Computed values

Calculations on SnMnZn2O6 (space group C2) with r2SCAN+U+rVV10 (remark: the magnetic order is undecided) yield a net moment of 0.07 μB per atom.